Relaxed structures from a DFT study of As on Al's site at the As core of the perfect 60° dislocation in AlAs (F-43m)

They can include metastable forms and reference structures, such as a clean host or a free molecule. Learned potentials proposed many of the starting structures, and made any amorphous part.

The defect in the dipole's cell (Al287As289, charge +1, net moment 1 μB), relaxed in r2SCAN:
576
Lattice="18.933 -19.7561 -0.9002 22.6942 19.7561 0.4501 0 0 16.0645" pbc="T T T"
As 24.82 -0.434 -0.265
As 23.021 -3.705 -0.012
Al 18.333 -2.872 -0.021
Al 25.33 -2.866 -0.01
Al 23.191 -6.169 0.123
As 16.089 -3.743 0.079
As 20.677 -16.878 0.206
Al 23.053 -16.047 0.197
As 23.212 -13.576 0.226
Al 25.567 -12.767 0.244
As 25.623 -10.276 0.216
Al 20.942 -9.455 0.214
As 20.883 -6.992 0.15
As 27.973 -6.916 0.181
Al 16.267 -6.189 0.223
Al 30.31 -5.989 0.24
As 30.356 -3.423 0.151
Al 16.14 -16.052 0.27
As 16.293 -13.596 0.329
Al 18.596 -12.748 0.265
As 18.636 -10.289 0.266
Al 27.965 -9.435 0.252
As 11.107 -0.615 0.313
Al 14.071 -9.489 0.39
As 14.009 -7.06 0.397
Al 11.621 -3.008 0.408
Al 32.898 -2.76 0.449
As 11.782 -10.301 0.516
Al 9.453 -6.367 0.619
As 40.478 -0.438 0.611
Al 35.971 0.437 0.647
As 7.139 -7.068 0.734
As 9.435 -3.969 0.739
As 33.579 -0.363 0.708
As 36.527 2.857 0.785
Al 5.157 -2.855 0.881
Al 34.491 7.042 0.904
Al 32.192 3.945 0.952
As 32.174 6.345 1.007
As 5.763 -0.44 1.073
Al 1.219 0.445 1.053
Al 8.194 0.383 1.062
As 8.872 2.779 1.132
As 29.93 3.113 1.067
Al 29.846 10.275 1.11
As 11.34 6.026 1.237
Al 27.585 7.075 1.177
As 13.677 9.464 1.243
As 27.544 9.498 1.202
Al 11.38 3.488 1.262
As 25.33 6.184 1.299
Al 13.674 6.947 1.302
As 20.683 9.449 1.33
Al 16.024 10.282 1.31
Al 22.99 10.287 1.299
As 23.043 12.746 1.33
As 16.088 12.768 1.312
Al 25.348 13.599 1.286
As 16.262 2.852 1.438
Al 25.462 3.739 1.359
As 18.418 6.157 1.371
Al 20.727 6.986 1.359
Al 18.447 13.57 1.352
As 18.651 16.035 1.412
As 25.53 16.056 1.367
Al 21.025 16.884 1.418
As 23.219 2.858 1.461
Al 18.571 3.692 1.461
As 14.413 -0.512 1.562
Al 16.665 0.401 1.64
As 21.355 -0.438 1.722
As 28.265 -0.367 1.729
Al 23.62 0.421 1.704
As 19.516 -3.713 2.009
As 26.62 -3.653 2.04
Al 21.797 -2.877 1.967
Al 30.256 0.917 2.002
As 24.402 -6.976 2.145
Al 14.912 -2.911 2.064
Al 28.964 -2.763 2.091
Al 19.559 -16.037 2.223
Al 22.059 -12.746 2.237
As 22.11 -10.277 2.223
Al 24.438 -9.454 2.215
As 17.422 -7.01 2.231
Al 19.705 -6.169 2.151
Al 26.729 -6.134 2.167
As 17.227 -16.903 2.264
As 19.73 -13.577 2.264
As 29.126 -10.319 2.276
Al 17.493 -9.461 2.279
As 31.482 -6.885 2.275
Al 15.195 -12.741 2.351
As 15.207 -10.302 2.383
Al 12.859 -6.261 2.417
Al 33.864 -6.135 2.415
As 12.727 -3.839 2.406
Al 10.629 -9.527 2.541
As 34.031 -3.653 2.464
Al 36.467 -2.865 2.525
As 10.596 -7.119 2.603
As 37.029 -0.441 2.644
Al 39.404 0.423 2.628
Al 6.044 -6.225 2.762
Al 8.427 -3.101 2.795
Al 32.658 0.696 2.754
Al 35.524 3.786 2.812
As 6.121 -3.789 2.868
As 33.232 3.064 2.933
As 35.595 6.213 2.892
Al 31.035 7.104 3.036
As 8.99 -0.724 3.083
As 2.305 -0.414 3.051
Al 4.686 0.436 3.082
As 5.251 2.866 3.108
Al 7.678 3.635 3.142
Al 28.78 3.903 3.103
As 30.999 9.513 3.097
As 7.792 6.125 3.156
As 28.744 6.311 3.167
Al 10.165 6.912 3.227
Al 12.511 10.339 3.234
Al 26.412 10.309 3.225
As 12.67 2.746 3.304
As 14.89 6.138 3.33
Al 24.177 7.007 3.312
As 17.196 9.45 3.325
As 24.127 9.457 3.299
Al 19.526 10.272 3.338
As 26.437 12.748 3.278
Al 21.921 13.579 3.347
As 26.612 2.904 3.369
Al 15.001 3.654 3.406
As 21.894 6.159 3.37
Al 17.222 6.973 3.366
As 19.592 12.739 3.356
As 22.128 16.039 3.413
Al 24.465 16.912 3.391
Al 13.135 0.289 3.472
As 19.771 2.86 3.49
Al 22.052 3.703 3.457
As 17.875 -0.437 3.695
Al 20.15 0.414 3.692
Al 27.047 0.492 3.693
As 24.821 -0.434 3.751
As 23.022 -3.706 4.004
Al 18.326 -2.871 3.993
Al 25.33 -2.866 4.006
Al 23.191 -6.17 4.139
As 16.081 -3.74 4.092
As 20.671 -16.877 4.225
Al 23.042 -16.04 4.219
As 23.209 -13.571 4.246
As 25.622 -10.278 4.231
Al 20.943 -9.458 4.23
As 20.883 -6.994 4.166
As 27.972 -6.918 4.196
Al 16.263 -6.187 4.238
As 30.356 -3.425 4.166
Al 16.143 -16.052 4.285
As 16.294 -13.597 4.345
Al 25.566 -12.77 4.257
Al 18.598 -12.75 4.28
As 18.637 -10.291 4.281
Al 27.964 -9.438 4.267
Al 30.309 -5.991 4.255
As 11.094 -0.631 4.343
Al 14.069 -9.486 4.404
As 14.004 -7.056 4.41
Al 11.611 -3.01 4.434
As 11.78 -10.297 4.528
Al 32.896 -2.76 4.464
Al 9.453 -6.372 4.639
As 40.482 -0.438 4.626
As 7.137 -7.064 4.746
As 33.578 -0.363 4.722
Al 35.971 0.437 4.661
As 9.435 -3.984 4.767
As 36.529 2.856 4.8
Al 5.153 -2.846 4.899
Al 34.491 7.045 4.918
Al 32.193 3.944 4.968
As 32.175 6.344 5.022
As 5.749 -0.434 5.095
Al 8.189 0.347 5.096
Al 1.224 0.444 5.064
As 29.931 3.112 5.082
Al 29.844 10.278 5.124
As 8.859 2.761 5.151
Al 27.584 7.076 5.192
As 27.543 9.499 5.217
Al 11.36 3.476 5.277
As 11.335 6.019 5.253
As 25.331 6.185 5.314
Al 13.668 6.941 5.318
As 20.682 9.448 5.345
As 13.675 9.46 5.259
Al 16.023 10.28 5.326
Al 22.989 10.288 5.315
As 23.043 12.747 5.346
As 16.088 12.767 5.328
Al 25.348 13.603 5.302
As 16.251 2.847 5.449
Al 25.462 3.74 5.375
As 18.414 6.155 5.385
Al 20.724 6.985 5.375
Al 18.448 13.57 5.367
As 18.654 16.035 5.427
As 25.529 16.058 5.385
Al 21.03 16.884 5.43
As 23.22 2.858 5.476
Al 18.563 3.689 5.475
As 14.39 -0.515 5.581
As 21.355 -0.439 5.736
As 28.266 -0.367 5.745
Al 16.647 0.396 5.658
Al 23.62 0.421 5.719
As 19.514 -3.713 6.022
Al 21.796 -2.877 5.982
Al 30.256 0.917 6.022
As 26.62 -3.654 6.056
Al 14.909 -2.909 6.081
Al 28.964 -2.763 6.107
Al 19.559 -16.037 6.243
As 22.11 -10.277 6.241
Al 24.438 -9.454 6.23
As 17.421 -7.01 6.244
As 24.402 -6.976 6.161
Al 19.704 -6.17 6.166
Al 26.729 -6.134 6.182
As 17.227 -16.903 6.282
As 19.73 -13.577 6.282
Al 22.058 -12.746 6.257
As 29.125 -10.319 6.292
Al 17.493 -9.461 6.294
As 31.481 -6.886 6.29
Al 15.195 -12.741 6.366
As 15.206 -10.301 6.397
Al 12.858 -6.266 6.435
Al 33.864 -6.135 6.43
As 12.729 -3.845 6.423
As 34.03 -3.653 6.479
Al 36.466 -2.865 6.537
Al 10.63 -9.532 6.559
As 10.597 -7.126 6.622
Al 39.4 0.424 6.639
As 37.026 -0.441 6.657
Al 6.044 -6.226 6.775
Al 8.427 -3.104 6.816
Al 32.659 0.696 6.771
Al 35.524 3.785 6.826
As 6.121 -3.79 6.883
As 33.232 3.064 6.948
As 35.595 6.213 6.905
As 8.981 -0.726 7.143
As 2.296 -0.414 7.071
Al 4.672 0.442 7.091
As 5.247 2.869 7.128
Al 7.674 3.638 7.148
Al 28.78 3.902 7.118
Al 31.035 7.102 7.05
As 30.999 9.51 7.109
As 7.79 6.127 7.173
As 28.743 6.31 7.182
Al 10.163 6.912 7.24
Al 12.51 10.339 7.248
Al 26.411 10.308 7.24
As 12.662 2.738 7.319
As 14.887 6.133 7.346
Al 24.177 7.007 7.327
As 17.194 9.448 7.341
As 24.126 9.457 7.314
As 26.436 12.747 7.294
As 26.612 2.904 7.384
Al 14.996 3.648 7.42
As 21.893 6.159 7.385
Al 17.22 6.97 7.382
Al 19.525 10.271 7.354
As 19.59 12.738 7.371
Al 21.919 13.578 7.363
As 22.125 16.038 7.43
Al 24.461 16.912 7.405
Al 13.113 0.278 7.503
As 19.772 2.86 7.502
Al 22.052 3.703 7.471
As 17.877 -0.439 7.705
Al 20.151 0.413 7.706
Al 27.047 0.492 7.708
As 24.821 -0.434 7.766
As 23.021 -3.706 8.019
Al 18.328 -2.872 8.008
Al 25.33 -2.867 8.021
As 16.085 -3.742 8.105
As 20.674 -16.878 8.246
Al 23.05 -16.043 8.244
As 25.622 -10.276 8.248
Al 20.942 -9.456 8.246
As 20.883 -6.992 8.181
As 27.973 -6.916 8.212
Al 23.191 -6.17 8.154
As 30.356 -3.423 8.182
Al 16.141 -16.052 8.301
As 23.21 -13.574 8.267
Al 25.566 -12.767 8.273
Al 18.596 -12.748 8.296
As 18.636 -10.289 8.297
Al 27.965 -9.436 8.282
Al 16.265 -6.188 8.253
Al 30.31 -5.989 8.271
As 16.293 -13.596 8.361
Al 14.071 -9.49 8.419
As 14.007 -7.061 8.425
As 11.078 -0.649 8.416
As 11.783 -10.304 8.543
Al 11.614 -3.026 8.452
Al 32.898 -2.76 8.48
As 40.469 -0.439 8.641
Al 9.452 -6.382 8.658
As 33.58 -0.363 8.739
Al 35.972 0.437 8.677
As 7.137 -7.074 8.756
As 9.435 -3.991 8.787
As 36.527 2.857 8.816
Al 5.148 -2.856 8.911
Al 34.492 7.04 8.933
Al 32.192 3.944 8.984
As 32.174 6.344 9.038
As 5.731 -0.435 9.112
Al 1.205 0.447 9.075
Al 8.14 0.386 9.116
As 29.93 3.112 9.098
Al 29.845 10.269 9.137
As 8.859 2.776 9.166
Al 27.584 7.073 9.207
As 27.542 9.495 9.231
Al 11.371 3.483 9.294
As 11.336 6.022 9.268
As 25.33 6.183 9.329
Al 13.672 6.943 9.333
As 13.675 9.461 9.275
Al 16.023 10.28 9.341
Al 22.989 10.286 9.33
As 16.086 12.766 9.343
Al 25.346 13.598 9.317
Al 25.461 3.738 9.39
As 18.416 6.155 9.4
Al 20.726 6.984 9.39
As 20.682 9.447 9.361
As 23.042 12.745 9.361
Al 18.445 13.569 9.381
As 18.647 16.034 9.441
As 25.524 16.055 9.4
Al 21.02 16.883 9.443
As 16.26 2.847 9.46
As 23.219 2.857 9.491
Al 18.569 3.689 9.488
As 14.405 -0.52 9.589
Al 16.659 0.396 9.671
Al 23.621 0.42 9.735
As 21.356 -0.439 9.751
As 28.265 -0.367 9.761
As 19.515 -3.713 10.038
Al 21.797 -2.878 9.998
Al 30.257 0.916 10.034
As 26.62 -3.653 10.072
Al 14.918 -2.914 10.096
Al 28.965 -2.763 10.123
Al 24.437 -9.452 10.246
As 24.402 -6.975 10.177
Al 19.705 -6.169 10.182
Al 26.729 -6.134 10.198
As 17.224 -16.902 10.298
Al 19.555 -16.035 10.258
As 19.729 -13.575 10.298
Al 22.056 -12.742 10.273
As 22.109 -10.274 10.256
As 29.128 -10.312 10.307
Al 17.493 -9.461 10.31
As 17.422 -7.01 10.26
As 31.482 -6.882 10.306
Al 15.195 -12.742 10.382
As 15.206 -10.303 10.414
Al 33.865 -6.133 10.446
As 12.739 -3.854 10.437
Al 12.863 -6.275 10.451
As 34.031 -3.652 10.496
Al 10.632 -9.543 10.573
As 10.603 -7.139 10.634
Al 36.467 -2.864 10.556
As 37.026 -0.44 10.676
Al 39.399 0.424 10.66
Al 6.049 -6.242 10.785
Al 8.432 -3.114 10.837
Al 32.659 0.696 10.786
Al 35.523 3.785 10.844
As 6.126 -3.805 10.887
As 35.595 6.212 10.923
As 33.231 3.063 10.965
As 9.096 -0.704 11.138
As 2.264 -0.419 11.084
Al 4.626 0.447 11.079
Al 28.779 3.901 11.135
Al 31.034 7.101 11.067
As 30.998 9.509 11.126
As 5.263 2.86 11.156
Al 7.694 3.65 11.168
As 7.796 6.137 11.192
As 28.742 6.309 11.198
As 12.691 2.751 11.328
Al 10.171 6.922 11.255
Al 24.177 7.004 11.342
As 24.125 9.454 11.33
Al 12.514 10.344 11.264
Al 26.412 10.303 11.255
As 26.437 12.741 11.308
As 26.611 2.904 11.401
Al 15.019 3.657 11.432
As 14.896 6.141 11.361
As 21.893 6.158 11.401
Al 17.226 6.975 11.397
As 17.196 9.451 11.356
Al 19.525 10.271 11.369
As 19.586 12.738 11.386
Al 21.914 13.574 11.377
As 22.111 16.035 11.442
Al 24.443 16.902 11.414
Al 13.159 0.297 11.512
As 19.772 2.86 11.519
Al 22.053 3.702 11.487
As 17.881 -0.439 11.722
Al 20.154 0.414 11.722
Al 27.047 0.492 11.724
As 24.821 -0.434 11.783
As 23.021 -3.706 12.035
Al 18.332 -2.872 12.025
Al 25.33 -2.866 12.038
As 16.089 -3.744 12.122
As 20.883 -6.992 12.198
As 27.973 -6.916 12.228
Al 23.191 -6.17 12.171
As 30.356 -3.423 12.199
As 20.671 -16.875 12.259
Al 16.14 -16.052 12.318
Al 23.043 -16.039 12.254
As 23.21 -13.571 12.28
Al 25.565 -12.763 12.292
Al 18.596 -12.748 12.313
As 18.636 -10.289 12.314
As 25.622 -10.273 12.264
Al 20.942 -9.455 12.263
Al 27.965 -9.435 12.299
Al 16.267 -6.19 12.27
Al 30.31 -5.989 12.288
As 16.292 -13.596 12.377
Al 14.071 -9.492 12.437
As 14.009 -7.063 12.444
Al 11.642 -3.03 12.468
Al 32.897 -2.76 12.497
As 11.15 -0.634 12.452
As 11.782 -10.303 12.563
Al 9.458 -6.398 12.665
As 40.473 -0.437 12.661
Al 35.97 0.437 12.695
As 7.138 -7.071 12.777
As 9.463 -4.007 12.782
As 33.578 -0.362 12.756
As 36.527 2.856 12.833
Al 5.083 -2.972 12.915
Al 32.192 3.944 13
Al 34.491 7.04 12.952
As 5.558 -0.555 13.1
As 7.997 0.349 13.106
Al 1.208 0.45 13.102
As 29.93 3.112 13.115
As 32.173 6.344 13.055
As 8.961 2.883 13.186
Al 27.584 7.074 13.224
As 27.542 9.496 13.248
Al 29.845 10.271 13.155
Al 11.451 3.534 13.314
As 11.361 6.061 13.284
As 25.33 6.184 13.346
Al 13.693 6.967 13.35
As 13.684 9.478 13.291
Al 22.982 10.273 13.347
Al 25.325 13.563 13.332
Al 25.461 3.739 13.407
As 18.415 6.154 13.417
Al 20.724 6.981 13.407
As 20.676 9.441 13.377
Al 16.031 10.289 13.358
As 23.023 12.728 13.377
As 16.091 12.773 13.36
Al 18.449 13.572 13.399
As 25.465 16.01 13.413
As 16.26 2.849 13.482
As 23.219 2.857 13.508
Al 18.57 3.689 13.506
As 18.651 16.037 13.46
Al 21.024 16.885 13.464
As 14.419 -0.52 13.608
Al 16.67 0.399 13.69
As 21.357 -0.438 13.768
As 28.265 -0.367 13.778
Al 23.621 0.421 13.751
Al 21.798 -2.877 14.015
As 19.516 -3.713 14.056
As 26.62 -3.653 14.089
Al 14.925 -2.916 14.115
Al 28.965 -2.763 14.14
Al 30.255 0.917 14.055
As 24.402 -6.975 14.194
Al 19.705 -6.169 14.199
Al 26.729 -6.133 14.215
As 17.224 -16.902 14.314
Al 19.555 -16.035 14.275
As 19.729 -13.575 14.314
Al 22.056 -12.742 14.288
As 22.109 -10.274 14.273
As 29.128 -10.312 14.325
Al 17.493 -9.461 14.327
Al 24.438 -9.452 14.264
As 17.423 -7.01 14.278
As 31.483 -6.881 14.323
Al 15.195 -12.741 14.399
As 15.207 -10.302 14.432
Al 12.864 -6.275 14.468
Al 33.866 -6.132 14.464
As 12.745 -3.853 14.461
As 34.032 -3.651 14.513
Al 10.631 -9.536 14.593
Al 36.467 -2.864 14.573
As 10.6 -7.13 14.656
As 37.026 -0.44 14.693
Al 39.4 0.424 14.678
Al 6.044 -6.246 14.811
Al 8.422 -3.155 14.803
Al 32.658 0.696 14.804
As 6.112 -3.81 14.911
Al 35.523 3.785 14.861
As 35.595 6.212 14.941
As 33.231 3.064 14.981
As 8.985 -0.758 15.114
As 2.29 -0.418 15.099
As 5.27 2.858 15.145
Al 31.034 7.103 15.084
As 30.998 9.511 15.144
Al 4.666 0.438 15.153
Al 7.698 3.651 15.192
Al 28.779 3.903 15.151
As 7.798 6.138 15.204
As 28.743 6.311 15.215
Al 10.173 6.923 15.276
As 24.125 9.454 15.347
Al 12.514 10.345 15.282
Al 26.411 10.301 15.274
As 26.433 12.738 15.326
As 12.696 2.754 15.361
As 26.611 2.904 15.417
As 14.897 6.145 15.379
As 21.893 6.158 15.418
Al 17.228 6.977 15.416
Al 24.177 7.004 15.36
As 17.197 9.453 15.374
Al 19.527 10.272 15.387
As 19.589 12.739 15.405
Al 21.917 13.575 15.397
Al 24.452 16.905 15.445
Al 13.167 0.296 15.526
As 19.772 2.86 15.537
Al 15.021 3.662 15.459
Al 22.053 3.703 15.504
As 22.118 16.036 15.464
As 17.884 -0.438 15.741
Al 20.157 0.415 15.74
Al 27.046 0.492 15.741
